Task: estimate the DFT-PBEsol result for HfCdCu2O4 (No. 164).
Answer: net magnetic moment 0.00 μB per atom

Task: estimate the DFT-PBE result for RuSc2LaO6 (No. 146).
Answer: net magnetic moment 0.10 μB per atom

Q: What does DFT-PBEsol give for InCoAgPd3 (No. 156)?
A: The net magnetic moment is 0.34 μB per atom.

In experiments on CoMnGe (P63/mmc), the saturation moment per atom is 0.9 μB (Ni2In type).
Q: What does optB86b-vdW give for CoMnGe (No. 194)?
A: The net magnetic moment is 0.95 μB per atom.

Q: What does DFT-PBEsol give for CrMoN2 (P4/mmm) (on the lattice of CrNbN2)?
A: The net magnetic moment is 0.48 μB per atom.

Task: estimate the PBE+U result for Gd3Ir6In5 (Immm).
Answer: net magnetic moment 1.55 μB per atom

Q: What does DFT-PBEsol give for Fe3Co2Pd (P4/mmm) (on the lattice of Fe3Co2Ni)?
A: The net magnetic moment is 2.04 μB per atom.

Q: What does DFT-PBE give for MnCo2Ni (Pmma) (+1% uniaxial strain along [010]) (remark: doubtful)?
A: The net magnetic moment is 1.34 μB per atom.

Q: What does DFT-PBE give for orthorhombic yttrium orthochromite ([100], [001] shear strain component = +2.4%) (remark: not the ground state)?
A: The net magnetic moment is 0.60 μB per atom.

Q: What does revPBE give for CuAu2Fe (No. 12) (under an applied pressure of 3 GPa)?
A: The net magnetic moment is 0.74 μB per atom.

Q: What does DFT-PBE give for Co7GeSi (No. 156)?
A: The net magnetic moment is 0.97 μB per atom.

As measured, Co (Fm-3m) has a saturation moment per atom of 1.7 μB (close-packed cubic).
Task: estimate the DFT-PBEsol result for fcc cobalt metal.
Answer: net magnetic moment 1.60 μB per atom

Q: What does DFT-PBEsol give for NiPtPd (No. 156)?
A: The net magnetic moment is 0.47 μB per atom.

Q: What does DFT-r2SCAN give for RuCo (Pm-3m)?
A: The net magnetic moment is 2.07 μB per atom.

Task: estimate the DFT-PBE result for Zn2NiMnTe4 (No. 25) ((001) biaxial strain, ε = -1%) (remark: doubtful: the k-mesh, or the interpolation on it, may be too coarse).
Answer: net magnetic moment 0.42 μB per atom

Q: What does DFT-PBE give for GaCrMo3Hf9 (No. 194)?
A: The net magnetic moment is 0.00 μB per atom.

Task: estimate the DFT-PBE result for Co2Cu (No. 164).
Answer: net magnetic moment 1.09 μB per atom

Task: estimate the vdW-DF-C09 result for iron thiophosphate (FePS3) (No. 12) (remark: not the ground state).
Answer: net magnetic moment 0.00 μB per atom

Task: estimate the PBEsol0 result for Bi2NiSiO6 (No. 146).
Answer: net magnetic moment 0.20 μB per atom

Task: estimate the DFT-PBEsol result for NiPdCoMn (No. 25) ((010) biaxial strain, ε = -1%).
Answer: net magnetic moment 1.52 μB per atom

Q: What does PBE+U give for VCsF5 (No. 26)?
A: The net magnetic moment is 0.00 μB per atom.

Task: estimate the PBE+U result for FeCdLi2O3 (No. 136).
Answer: net magnetic moment 0.00 μB per atom

Q: What does DFT-PBEsol give for Ni3Pd4Co3 (No. 8) (under uniaxial strain of -2.4% in the [100] direction, other dimensions fixed)?
A: The net magnetic moment is 0.89 μB per atom.

Q: What does DFT (LDA) give for V2Hf3Te10 (No. 164)?
A: The net magnetic moment is 0.15 μB per atom.